DFT results

Crystal  Symmetry  Case  Functional  Remark  Result
zincblende ZnS  -  chromium interstitial, in the lowest-lying minimum on its diffusion path  r²SCAN  not checked against measurements  V_rel (q = +1, EF = VBM) 16.6 Å^3; relaxation volume in charge state +1 with the Fermi level at the conduction band minimum 26.0 Å^3
monoclinic HfO2  P2_1/c  lutetium–vacancy complex (Lu(Hf)–V(O)), energetically preferred configuration in each charge state  DD-r2SCAN  not checked against measurements  V_rel (q = +1, EF = VBM) 3.3 Å^3; relaxation volume in charge state +1 with the Fermi level at the conduction band minimum 4.6 Å^3; dE_f/dε_∥ ((001) biaxial strain, tension positive, charge state +1, EF = E_VBM) -41 meV/%; first derivative of the defect formation energy with respect to tensile strain, [100] uniaxial stress, q = +1, Fermi level pinned at the top of the valence band 2 meV/%
Si  -  gold–hydrogen complex (Au(Si)–H(i)), energetically preferred configuration in each charge state  HSE  -  V_rel (q = +1, EF = VBM) 6.7 Å^3; relaxation volume in charge state +1 with the Fermi level at the conduction band minimum 3.8 Å^3; biaxial strain coefficient of the defect formation energy ((001) plane, tensile positive), lowest value over all orientations, charge state +1, Fermi energy at the valence-band edge -183 meV/%; largest (most positive) strain derivative of the formation energy among defect orientations, (001) biaxial tension, charge state +1, Fermi level at the valence band maximum 15 meV/%; strain sensitivity of the defect formation energy under [110] uniaxial tensile stress, signed minimum over orientations (q = +1, Fermi level at VBM) -126 meV/%; max ∂E_form/∂ε for [110] uniaxial stress, tension positive, maximum taken over orientations, charge state q = +1, εF = VBM 21 meV/%
TiSi2  Cmcm  Cl trapped at a vacancy of Si, the lowest of the inequivalent Si sites, Cl next to 4 Ti and 8 Si  r²SCAN  rough, from a coarse k-mesh  V_rel 8.9 Å^3
m-ZrO2  -  fluorine–gallium complex (F(O)–Ga(Zr)), energetically preferred configuration in each charge state  r²SCAN  not checked against measurements  V_rel (q = -2, EF = VBM) 14.3 Å^3; relaxation volume in charge state -2 with the Fermi level at the conduction band minimum 14.0 Å^3; dE_f/dε_∥ ((001) biaxial strain, tension positive, charge state -2, EF = E_VBM) -181 meV/%; first derivative of the defect formation energy with respect to tensile strain, [100] uniaxial stress, q = -2, Fermi level pinned at the top of the valence band -151 meV/%
sinoite (Si2N2O)  -  scandium at the silicon position, energetically preferred configuration in each charge state  DD-r2SCAN  not checked against measurements  relaxation volume in charge state 0 12.1 Å^3
sapphire (Al2O3)  -  technetium at the aluminum position, energetically preferred configuration in each charge state  HSE  not checked against measurements  relaxation volume in charge state 0 7.6 Å^3
rutile SnO2  P4_2/mnm  calcium at the tin position, energetically preferred configuration in each charge state  DD-r2SCAN  not checked against measurements  V_rel (q = -1, EF = VBM) 12.3 Å^3; relaxation volume in charge state -1 with the Fermi level at the conduction band minimum 3.7 Å^3
MgO  Fm-3m  Sc on Mg's site next to a vacancy of Mg, in its lowest form at each charge  r²SCAN  not checked against measurements  V_rel (q = +1, EF = VBM) 4.4 Å^3; relaxation volume in charge state +1 with the Fermi level at the conduction band minimum 14.2 Å^3
AlN  -  carbon–carbon complex (C(N)–C(N)), energetically preferred configuration in each charge state  r²SCAN  the spin is unsure; not checked against measurements  V_rel (q = +2, EF = VBM) 11.9 Å^3; relaxation volume in charge state +2 with the Fermi level at the conduction band minimum 25.4 Å^3; dE_f/dε_∥ ((001) biaxial strain, tension positive, charge state +2, EF = E_VBM) -74 meV/%; strain sensitivity of the defect formation energy under [100] uniaxial tensile stress, signed minimum over orientations (q = +2, Fermi level at VBM) -42 meV/%; max ∂E_form/∂ε for [100] uniaxial stress, tension positive, maximum taken over orientations, charge state q = +2, εF = VBM 5 meV/%
ZnO  -  silver–sulfur complex (Ag(Zn)–S(O)), energetically preferred configuration in each charge state  DD-r2SCAN  not checked against measurements  relaxation volume in charge state 0 17.2 Å^3; slope of the defect formation energy versus biaxial strain in the (001) plane (tensile positive) for charge state 0 -256 meV/%; strain coefficient of the formation energy for uniaxial stress along [100], tension positive, charge state q = 0 -70 meV/%
GaAs  -  gold at the gallium position, energetically preferred configuration in each charge state  HSE  -  V_rel (q = -1, EF = VBM) 4.1 Å^3; relaxation volume in charge state -1 with the Fermi level at the conduction band minimum -14.7 Å^3; biaxial strain coefficient of the defect formation energy ((001) plane, tensile positive), lowest value over all orientations, charge state -1, Fermi energy at the valence-band edge -89 meV/%; largest (most positive) strain derivative of the formation energy among defect orientations, (001) biaxial tension, charge state -1, Fermi level at the valence band maximum 13 meV/%; strain sensitivity of the defect formation energy under [110] uniaxial tensile stress, signed minimum over orientations (q = -1, Fermi level at VBM) -43 meV/%; max ∂E_form/∂ε for [110] uniaxial stress, tension positive, maximum taken over orientations, charge state q = -1, εF = VBM 6 meV/%
zincblende BN  -  magnesium–hydrogen complex (Mg(B)–H(i)), energetically preferred configuration in each charge state  r²SCAN  not checked against measurements  V_rel (q = +1, EF = VBM) 12.4 Å^3; relaxation volume in charge state +1 with the Fermi level at the conduction band minimum 13.0 Å^3; biaxial strain coefficient of the defect formation energy ((001) plane, tensile positive), lowest value over all orientations, charge state +1, Fermi energy at the valence-band edge -504 meV/%; largest (most positive) strain derivative of the formation energy among defect orientations, (001) biaxial tension, charge state +1, Fermi level at the valence band maximum -465 meV/%; strain sensitivity of the defect formation energy under [110] uniaxial tensile stress, signed minimum over orientations (q = +1, Fermi level at VBM) -280 meV/%; max ∂E_form/∂ε for [110] uniaxial stress, tension positive, maximum taken over orientations, charge state q = +1, εF = VBM -227 meV/%
4H-SiC  -  chlorine–phosphorus complex (Cl(C)–P(C)), energetically preferred configuration in each charge state  DD-r2SCAN  not checked against measurements  relaxation volume in charge state 0 26.0 Å^3; slope of the defect formation energy versus biaxial strain in the (001) plane (tensile positive) for charge state 0 -697 meV/%; minimum ∂E_form/∂ε over orientations, uniaxial tension along [100] with lateral relaxation, charge state 0 -300 meV/%; highest slope of formation energy vs. tensile strain among defect orientations, uniaxial stress along [100], charge 0 -233 meV/%
ZrSiO4  I4_1/amd  boron interstitial, in the lowest-lying minimum on its diffusion path  HSE  a rival form or path lies close; not checked against measurements  V_rel (q = -1, EF = VBM) 14.3 Å^3; relaxation volume in charge state -1 with the Fermi level at the conduction band minimum 9.9 Å^3
GaSb  -  manganese at the gallium position, energetically preferred configuration in each charge state  HSE  not checked against measurements  V_rel (q = -1, EF = VBM) 5.2 Å^3; relaxation volume in charge state -1 with the Fermi level at the conduction band minimum -19.3 Å^3; dE_f/dε_∥ ((001) biaxial strain, tension positive, charge state -1, EF = E_VBM) -20 meV/%; first derivative of the defect formation energy with respect to tensile strain, [110] uniaxial stress, q = -1, Fermi level pinned at the top of the valence band -10 meV/%
AlAs  -  beryllium at the aluminum position, energetically preferred configuration in each charge state  HSE  not checked against measurements  V_rel (q = -1, EF = VBM) -11.1 Å^3; relaxation volume in charge state -1 with the Fermi level at the conduction band minimum -7.7 Å^3; dE_f/dε_∥ ((001) biaxial strain, tension positive, charge state -1, EF = E_VBM) 55 meV/%; first derivative of the defect formation energy with respect to tensile strain, [110] uniaxial stress, q = -1, Fermi level pinned at the top of the valence band 27 meV/%
rhombohedral perovskite LaAlO3  -  potassium interstitial, in the lowest-lying minimum on its diffusion path  r²SCAN  rough, as the host's stress is far from linear; a rival form or path lies close; not checked against measurements  V_rel (q = +1, EF = VBM) 26.6 Å^3; relaxation volume in charge state +1 with the Fermi level at the conduction band minimum 25.6 Å^3
GaN  -  fluorine–scandium complex (F(N)–Sc(Ga)), energetically preferred configuration in each charge state  r²SCAN  not checked against measurements  V_rel (q = +2, EF = VBM) 11.3 Å^3; relaxation volume in charge state +2 with the Fermi level at the conduction band minimum 22.7 Å^3; dE_f/dε_∥ ((001) biaxial strain, tension positive, charge state +2, EF = E_VBM) -307 meV/%; strain sensitivity of the defect formation energy under [100] uniaxial tensile stress, signed minimum over orientations (q = +2, Fermi level at VBM) -106 meV/%; max ∂E_form/∂ε for [100] uniaxial stress, tension positive, maximum taken over orientations, charge state q = +2, εF = VBM -99 meV/%
HfZrO4  Pc  Y on Zr's site next to Y on Zr's site, an ordered alloy, in its lowest form at each charge  r²SCAN  not checked against measurements  relaxation volume in charge state 0 16.8 Å^3; slope of the defect formation energy versus biaxial strain in the (001) plane (tensile positive) for charge state 0 -257 meV/%; strain coefficient of the formation energy for uniaxial stress along [100], tension positive, charge state q = 0 9 meV/%
cubic Sc2O3  Ia-3  aluminum–fluorine complex (Al(Sc)–F(O)), energetically preferred configuration in each charge state  DD-r2SCAN  not checked against measurements  V_rel (q = +1, EF = VBM) -6.9 Å^3; relaxation volume in charge state +1 with the Fermi level at the conduction band minimum -5.6 Å^3; biaxial strain coefficient of the defect formation energy ((001) plane, tensile positive), lowest value over all orientations, charge state +1, Fermi energy at the valence-band edge 67 meV/%; largest (most positive) strain derivative of the formation energy among defect orientations, (001) biaxial tension, charge state +1, Fermi level at the valence band maximum 107 meV/%; strain sensitivity of the defect formation energy under [110] uniaxial tensile stress, signed minimum over orientations (q = +1, Fermi level at VBM) 12 meV/%; max ∂E_form/∂ε for [110] uniaxial stress, tension positive, maximum taken over orientations, charge state q = +1, εF = VBM 66 meV/%
Ta2N  P-31m  boron hopping between interstitial positions, at the highest saddle for diffusion within (001) from the kick-out minimum (B in the N site), B 6-fold coordinated by Ta  r²SCAN  rough, from a coarse k-mesh  V_rel 7.5 Å^3
alpha-quartz SiO2  P3_221  nitrogen–sulfur complex (N(O)–S(O)), energetically preferred configuration in each charge state  r²SCAN  not checked against measurements  V_rel (q = +1, EF = VBM) -2.1 Å^3; relaxation volume in charge state +1 with the Fermi level at the conduction band minimum 12.8 Å^3; dE_f/dε_∥ ((001) biaxial strain, tension positive, charge state +1, EF = E_VBM) 55 meV/%; strain sensitivity of the defect formation energy under [100] uniaxial tensile stress, signed minimum over orientations (q = +1, Fermi level at VBM) -21 meV/%; max ∂E_form/∂ε for [100] uniaxial stress, tension positive, maximum taken over orientations, charge state q = +1, εF = VBM 54 meV/%
Ni  Fm-3m  sulfur interstitial, ferromagnetic state, most favorable site, S–Ni coordination number 6  RPBE  rough, from a coarse k-mesh  V_rel 18.8 Å^3
NiSi  Pnma  oxygen interstitial, forcing a single Ni atom off its regular site  r²SCAN  another form may be the real one; another form has nearly the same energy  relaxation volume in a 192-site supercell 11.5 Å^3; d_min(defect–Si) 1.73 Å; Bader charge of the O defect atom -1.77 e
beta-Ga2O3  -  hafnium–magnesium complex (Hf(Ga)–Mg(Ga)), energetically preferred configuration in each charge state  HSEsol  not checked against measurements  V_rel (q = +1, EF = VBM) 11.5 Å^3; relaxation volume in charge state +1 with the Fermi level at the conduction band minimum 18.6 Å^3
alpha-CaF2  -  sodium–fluorine complex (Na(Ca)–F(i)), energetically preferred configuration in each charge state  DD-r2SCAN  not checked against measurements  V_rel (q = +1, EF = VBM) 15.1 Å^3; relaxation volume in charge state +1 with the Fermi level at the conduction band minimum 26.5 Å^3
zinc-blende GaP  F-43m  Sc on Ga's site next to a vacancy of Ga, in the lowest form on its migration path  GGA-PBEsol  a rival form or path lies close; not checked against measurements  V_rel (q = -3, EF = VBM) -7.2 Å^3; relaxation volume in charge state -3 with the Fermi level at the conduction band minimum 2.9 Å^3
TaB2  P6/mmm  fluorine interstitial, most stable position, F coordination: 1 B  r²SCAN  the real crystal is probably full of vacancies, unlike this ideal one; rough, from a coarse k-mesh  V_rel 13.2 Å^3
rocksalt TaC  -  nitrogen interstitial, in the lowest-lying minimum on its diffusion path  GGA-PBEsol  not checked against measurements  V_rel 10.3 Å^3
CdTe  -  tellurium divacancy (V(Te)–V(Te)), energetically preferred configuration in each charge state  DD-r2SCAN  the pair may not be bound; not checked against measurements  V_rel (q = +4, EF = VBM) 84.3 Å^3; relaxation volume in charge state +4 with the Fermi level at the conduction band minimum 138.0 Å^3; biaxial strain coefficient of the defect formation energy ((001) plane, tensile positive), lowest value over all orientations, charge state +4, Fermi energy at the valence-band edge -149 meV/%; largest (most positive) strain derivative of the formation energy among defect orientations, (001) biaxial tension, charge state +4, Fermi level at the valence band maximum -138 meV/%; strain sensitivity of the defect formation energy under [110] uniaxial tensile stress, signed minimum over orientations (q = +4, Fermi level at VBM) -74 meV/%; max ∂E_form/∂ε for [110] uniaxial stress, tension positive, maximum taken over orientations, charge state q = +4, εF = VBM -65 meV/%
TiC  Fm-3m  interstitial O, most stable site, O takes a site of C and pushes that atom out, O next to 6 Ti and 1 C, host C displaced off the lattice sites  r²SCAN  rough, from a coarse k-mesh  V_rel 6.2 Å^3